Calculations on CsLiGeF6 (P312) (ε_biax = +3% in the (0001) plane) with HSE yield a strain normal to the (0001) plane of -1.890 %.

With r²SCAN, we obtain for Al2PAs (R-3m) (+1.6% biaxial strain in the (0001) plane) a strain normal to the (0001) plane of -1.313 %.

With r²SCAN, we obtain for SrAl2C2 (P-3m1) (ε_biax = +1% in the (0001) plane) a strain normal to the (0001) plane of -0.346 %.

With r²SCAN, we obtain for Fe7Al2 (P-3m1) (ε_biax = +2.4% in the (0001) plane) a strain normal to the (0001) plane of -0.677 %.

With HSE, we obtain for MgHgZn2S4 (R3m) (ε_biax = -1.2% in the (0001) plane) a strain normal to the (0001) plane of 0.861 %.

With r²SCAN, we obtain for rhodium metal (P6_3/mmc) (ε_biax = +2% in the (0001) plane) a strain normal to the (0001) plane of -1.316 %.

With r²SCAN, we obtain for Cs3NaMoWO8 (P3m1) (ε_biax = +1% in the (0001) plane) a strain normal to the (0001) plane of -0.226 %.

Calculations on CaMg2Bi2 (P-3m1) (ε_biax = -0.75% in the (0001) plane) with r²SCAN yield a strain normal to the (0001) plane of 0.420 %.

With r²SCAN, we obtain for CsRbLa2O4 (P-6m2) (-1.5% biaxial strain in the (0001) plane) a strain normal to the (0001) plane of 0.887 %.

Calculations on GaBP2 (R3m) (+2% biaxial strain in the (0001) plane) with r²SCAN yield a strain normal to the (0001) plane of -0.635 %.

Calculations on Pb3SnSe3Te (R3m) (ε_biax = -1% in the (0001) plane) with r²SCAN yield a strain normal to the (0001) plane of 1.332 %.

With r²SCAN, we obtain for InGa3AlSb5 (R3m) (ε_biax = +2% in the (0001) plane) a strain normal to the (0001) plane of -0.952 %.

Calculations on ordered AlP0.5Sb0.5 (P3m1) (ε_biax = +3% in the (0001) plane) with r²SCAN yield a strain normal to the (0001) plane of -1.202 %.

With r2SCAN+D3(BJ), we obtain for 1T-HfSe2 (P-3m1) (-0.75% biaxial strain in the (0001) plane) a strain normal to the (0001) plane of 0.325 %.

With r²SCAN, we obtain for wurtzite magnesium telluride (ε_biax = -1.5% in the (0001) plane) a strain normal to the (0001) plane of 1.216 %.

Calculations on TiSnS4 (P-3m1) (ε_biax = +2.25% in the (0001) plane) with r2SCAN+D3(BJ) yield a strain normal to the (0001) plane of -1.486 %.

With rVV10, we obtain for SnSeTe (P-3m1) (ε_biax = -3% in the (0001) plane) a strain normal to the (0001) plane of 7.293 %.

With r2SCAN+D3(BJ), we obtain for SnPtS2Se2 (P-3m1) (ε_biax = +2% in the (0001) plane) a strain normal to the (0001) plane of -3.127 %.

With r²SCAN, we obtain for GaAl3P2Bi2 (R3m) (+1.5% biaxial strain in the (0001) plane) a strain normal to the (0001) plane of -0.695 %.

With r2SCAN+D3(BJ), we obtain for SnPt2Se6 (P-3m1) (ε_biax = +1% in the (0001) plane) a strain normal to the (0001) plane of -1.717 %.

With r²SCAN, we obtain for rhombohedral lanthanum gallate (ε_biax = +2.4% in the (0001) plane) a strain normal to the (0001) plane of -1.441 %.

Calculations on Ge3SeTe2 (P3m1) (ε_biax = +2.4% in the (0001) plane) with HSE yield a strain normal to the (0001) plane of -2.477 %.

Calculations on ordered AlAs0.5Sb0.5 (P3m1) (ε_biax = +1% in the (0001) plane) with r²SCAN yield a strain normal to the (0001) plane of -0.415 %.

With HSE, we obtain for NaLiTa2S4 (P-3m1) (ε_biax = -0.5% in the (0001) plane) a strain normal to the (0001) plane of 0.267 %.